Computed values

DFT-r2SCAN predicts that OsZnBa₂O₆ (Fm3̄m) has an absorption of a small sphere in water (400 to 700 nm) of 5.4 μm²/μm³ and an absorption of a small sphere in water (700 to 1350 nm) of 0.33 μm²/μm³.
DFT-r2SCAN gives ScNb5Ru6 (P2/m) an absorption of a small sphere in water (400 to 700 nm) of 7.9 μm²/μm³ and an absorption of a small sphere in water (700 to 1350 nm) of 4.0 μm²/μm³.
DFT-r2SCAN predicts that Zn₉Cu₄Mg₁₁ (Cmmm) has an absorption of a small sphere in water (400 to 700 nm) of 7.5 μm²/μm³ and an absorption of a small sphere in water (700 to 1350 nm) of 1.6 μm²/μm³.
DFT-r2SCAN gives AgY₃ (P4/mmm) an absorption of a small sphere in water (400 to 700 nm) of 25 μm²/μm³ and an absorption of a small sphere in water (700 to 1350 nm) of 7.2 μm²/μm³.
DFT-r2SCAN gives Ni₂SrAsP (I4mm) an absorption of a small sphere in water (400 to 700 nm) of 29 μm²/μm³ and an absorption of a small sphere in water (700 to 1350 nm) of 9.3 μm²/μm³.
DFT-r2SCAN gives CuBiS (Pnma) an absorption of a small sphere in water (400 to 700 nm) of 12 μm²/μm³ and an absorption of a small sphere in water (700 to 1350 nm) of 3.1 μm²/μm³.
DFT-r2SCAN gives Pt₅As (C2/m) an absorption of a small sphere in water (400 to 700 nm) of 14 μm²/μm³ and an absorption of a small sphere in water (700 to 1350 nm) of 3.7 μm²/μm³.
r²SCAN+rVV10 predicts that BiSn5Te4 (I4/mmm) has an absorption of a small sphere in water (400 to 700 nm) of 8.1 μm²/μm³ and an absorption of a small sphere in water (700 to 1350 nm) of 1.8 μm²/μm³.
DFT-r2SCAN gives Zn3Ga (P21/m) an absorption of a small sphere in water (400 to 700 nm) of 5.5 μm²/μm³ and an absorption of a small sphere in water (700 to 1350 nm) of 2.6 μm²/μm³.
DFT-r2SCAN gives Zn₂Hf (P6̄2m) an absorption of a small sphere in water (400 to 700 nm) of 13 μm²/μm³ and an absorption of a small sphere in water (700 to 1350 nm) of 3.9 μm²/μm³.
DFT-r2SCAN predicts that SrNi2Al5 (Immm) has an absorption of a small sphere in water (400 to 700 nm) of 16 μm²/μm³ and an absorption of a small sphere in water (700 to 1350 nm) of 6.1 μm²/μm³.
DFT-r2SCAN predicts that Ru₅CoV₄ (P4/mmm) has an absorption of a small sphere in water (400 to 700 nm) of 6.7 μm²/μm³ and an absorption of a small sphere in water (700 to 1350 nm) of 3.7 μm²/μm³.
DFT-r2SCAN predicts that IrNi₂Sr (R3̄m) has an absorption of a small sphere in water (400 to 700 nm) of 12 μm²/μm³ and an absorption of a small sphere in water (700 to 1350 nm) of 3.1 μm²/μm³.
DFT-r2SCAN gives Ba2RhPtIn4 (Amm2) an absorption of a small sphere in water (400 to 700 nm) of 20 μm²/μm³ and an absorption of a small sphere in water (700 to 1350 nm) of 6.9 μm²/μm³.
DFT-r2SCAN gives Ti2RhAu (P4/mmm) an absorption of a small sphere in water (400 to 700 nm) of 16 μm²/μm³ and an absorption of a small sphere in water (700 to 1350 nm) of 4.7 μm²/μm³.
DFT-r2SCAN gives Ru₃TbB₂ (P6/mmm) an absorption of a small sphere in water (400 to 700 nm) of 17 μm²/μm³ and an absorption of a small sphere in water (700 to 1350 nm) of 4.5 μm²/μm³.